Calculated properties

- SiOCH, modeled as methylated amorphous SiO$_{2}$ with 2.8 Si-CH$_{3}$ and 1.4 OH per nm², reaction O-H* + Ru(EtCp)2 → O-Ru(EtCp)* + EtCpH (Ru(EtCp)2 = bis(ethylcyclopentadienyl)ruthenium) at a full inhibitor layer of butyltrihydroxysilane (bound by Si(nBu)(OH)3 → SiC4H11O3* + H*; 2.8 per nm²), 1.45 nm² cell, gas at 10 Pa: transition-state theory on ωB97M-V//r2SCAN+rVV10 (remark: not checked against measurements; a higher saddle may lie on the way; a lower path may exist; one patch of a glass that a learned potential made; the slab may have a lower form; with estimated vibrations) log10 of the site-normalized net reaction rate in s⁻¹ at 150 °C, with competing channels neglected -37.5, log10 of the site-normalized net reaction rate in s⁻¹ at 250 °C, with competing channels neglected -30.6, log10 of the site-normalized net reaction rate in s⁻¹ at 350 °C, with competing channels neglected -25.9